compound; symmetry; system; method; remark; result
tetragonal MgMn2Rh3 intermetallic; P4/mmm; -; PBEsol; -; "density of states within about 0.4 eV of the Fermi level 0.786 states/eV per atom; spin polarisation near the Fermi level 67.24 %; largest spin moment on one atom 3.241 μB"
orthorhombic cesium rubidium iodide Cs2RbI3; Immm; (100) face, 5.3 Å film; HSE06; -; theoretical band gap 4.62 eV
hexagonal GeSi2C2Sn; P6_3mc; neutral Ge vacancy (V_Ge), 36-atom cell; r²SCAN+SOC; -; density of states within about 0.4 eV of the Fermi level 0.119 states/eV per atom
tetragonal magnesium mercury selenide Mg3Hg2Se5; I-4m2; (100) face, 4.3 Å film; r2SCAN; -; ionization potential 5.71 eV
orthorhombic cesium rubidium iodide CsRb4I5; Immm; -; PBEsol; without LO-TO splitting; highest zone-center phonon 85 cm-1
rhombohedral lithium tin bromide LiSnBr3; R3c; (11-20) face, 14.4 Å film; PET-OMAD-S (machine-learned potential); -; surface energy 0.18 J/m2
cubic LaY3Po4; Pm-3m; Po-site Se (Se_Po) (next to 2 La and 4 Y), 1 in 16; PBEsol; -; density of states within about 0.4 eV of the Fermi level 0.673 states/eV per atom
α-FeSi2; -; (001) face, 5.1 Å film; PBEsol+DMFT; -; "largest lasting moment of a d shell in the paramagnet 0.096 μB; largest instantaneous moment of a d shell 1.607 μB; mass enhancement of the quasiparticles 1.123"